Calculated properties

ωB97M-V/SMD//B3LYP-D4 predicts that the aqueous cleavage of the Si-O bond of Si(OH)2F-OSiH3 (a cluster model of SiO2) by water (1 further explicit water, in pure water, associative path) (remark: this method missed its lab check; a structure keeps a stray imaginary mode) has an electronic energy of the second intermediate relative to the separated reactants (adduct) of -1.8 kJ/mol.